Computed values

r2SCAN gives tantalum oxyphosphate (TaO(PO4)) in Imm2 a K_0 of 176 GPa.
r2SCAN predicts that ScHfPt2SnBi in P-4m2 has a net spin moment of 0.00 μB/atom.